DFT results

## GaN, calcium replacing gallium paired with manganese replacing gallium, charge 0, spin 3/2, about Cs symmetry, nucleus: Ga with 4 N at 1.89 to 2.03 Å, 3.3 Å from the atom with the most spin, mean of 2 alike
DD-PBE0 on HSE06 geometries results
CQ(⁶⁹Ga): 19.7 MHz
site spin magnetisation (Voronoi-cell integration): 0.010 electrons